DFT results

With MACE-MPA-0 (machine-learned potential), we obtain for BaYMn$_{2}$O$_{6}$ [#123] (remark: without LO-TO splitting) a highest optical phonon frequency at Γ of 472 1/cm.
With PET-MAD-S 1.6 (machine-learned potential), we obtain for TiNbSn2As2 [P4mm] a volume of 20 A^3/atom.
With MACE-MPA-0 (machine-learned potential), we obtain for Ge$_{5}$Si$_{4}$C [#44] ((001) in-plane biaxial strain of -1.5%) a volume of 19 A^3/atom.
With r²SCAN, we obtain for potassium aluminate [#61] ((001) in-plane biaxial strain of +0.8%) a mean high-frequency relative permittivity of 2.583 and a n$_{∞}$ (orientational average) of 1.607. When unstrained KAlO2 (Pbca) is measured, the refractive index is 1.603 (at 589 nm).
Calculations on MnPbSb$_{2}$O$_{8}$ [#65] with PBEsol yield an enthalpy of formation of -1.3 eV atom⁻¹.
With DD-RSH-CAM, we obtain for C4Cl3CoO4Si [R3] a calculated direct band gap of 7.702 eV.
Calculations on NbCu [P4/mmm] with LDA yield a R(589 nm) of 56.98 %, an index of refraction at 589 nm of 2.984, a k at 589 nm of 3.445, an index of refraction at 193 nm of 1.510, a k at 193 nm of 2.361 and a wavenumber of the lowest-lying optical phonon at the Brillouin zone centre (negative if imaginary) of 186.7 1/cm.
Calculations on Na$_{3}$NbO$_{8}$ [#121] with GW (G0W0@HSE06) yield a calculated band gap of 6.4 eV.